Within DFT-HSE06, interstitial Ta in m-hafnium oxide (net spin 1 μB at charge 0 and 0 μB at charge -1) (remark: such barriers missed their lab check, and real ones can be far lower) is found to have a classical capture barrier from the configuration-coordinate curves (electron capture at charge 0) of 0.00 eV and a Marcus capture barrier (electron capture at charge 0) of 0.00 eV.
An ordered monolayer of the alcohol C4H10O (R-OH → RO* + H*, R = butyl, H* on a surface anion) on bare anatase TiO2(101) (3.45 molecules per nm², 2 per cell) was studied in rev-vdW-DF2 (remark: not checked against measurements; protons moved, so the layer isn't quite the equation's product), where its reaction energy per molecule (from the uncoated surface and the gas, negative if favourable) equals -1.23 eV and its reaction energy per area (from the uncoated surface and the gas, negative if favourable) equals -4.2 eV/nm².
Within DD-PBE0 on HSE06 geometries, an O-site vacancy in HZO in Pc (polar orthorhombic phase, Hf and Zr in alternate (001) planes, charge -1, spin 1/2, on the O site with 2 Hf and 2 Zr at a mean 2.19 Å, about C1 symmetry, nucleus: Hf with 6 O at 2.04 to 2.23 Å, 3.39 Å from the atom with the most spin) is found to have a net spin on the atom (in its Voronoi cell) of 0.108 electrons.
Within HSE06 on r2SCAN geometries, a Ga atom (bonded to 5 O; to 4 O without the defect; 3.96 Å from the defect) at an O vacancy (charge +2; the missing O was bonded to 1 In, 1 Ga and 1 Zn; nearest metals Zn at 2.0 Å, In at 2.3 Å, Ga at 2.9 Å, Zn at 3.2 Å and Ga at 3.3 Å) in low-density a-InGaZnO₄ (ρ = 4.75 g/cm³) (remark: such values missed their lab check; a learned potential made the glass; the sign means little, as η is near 1) is found to have a quadrupole coupling C_Q of ⁷¹Ga of -28.6 MHz.